{"compound": "Mn₂Co₄Ga", "space_group": "R3̄m", "method": "DFT-r2SCAN", "formation energy [eV per atom]": -0.18}
{"compound": "Ba2ZrMoO6", "space_group": "I4/mmm", "method": "r2SCAN+U", "largest atomic moment [μB]": 1.07, "magnetisation [T]": 0.00, "lead of parallel spins over the best other order [meV per magnetic atom]": -49}
{"compound": "Nb₂WO₅I₆", "space_group": "C2", "method": "r2SCAN+D4", "density [g/cm³]": 5.30, "energy above competing phases [meV/atom]": 19}
{"compound": "SnS₃", "space_group": "P2₁2₁2", "method": "r2SCAN+rVV10", "density [g/cm³]": 3.83, "cohesive energy [eV/atom]": 3.31}
{"compound": "silver indium disulfide", "space_group": "Fd3̄m", "method": "DFT-r2SCAN", "net magnetic moment [μB per atom]": 0.00}
{"compound": "BiCuO₂", "space_group": "R3̄m", "method": "DFT-HSE06", "calculated least direct gap [eV]": 2.97}
{"compound": "Y₂Os₂O₇ pyrochlore", "method": "DFT-HSE06", "remark": "the magnetic order is undecided", "largest atomic moment [μB]": 1.05, "magnetisation [T]": 0.00, "lead of parallel spins over the best other order [meV per magnetic atom]": -87.4}
{"compound": "Si₃O₄N₂H₂", "space_group": "C2/c", "method": "r2SCAN+rVV10", "density [g/cm³]": 2.51, "energy above competing phases [meV/atom]": 23, "cohesive energy [eV/atom]": 5.67}